Compound  Symmetry  Functional  Result
GdIn3O6  P-3m1, no. 164  r2SCAN  maximum local magnetic moment 6.86 μB; magnetisation μ0M 0.00 T; ferromagnetic stabilization energy relative to the lowest competing magnetic order -4 meV per magnetic atom
Li6Tc3N6HF2  P63/mcm  r2SCAN  V/N 8.6 Å^3/atom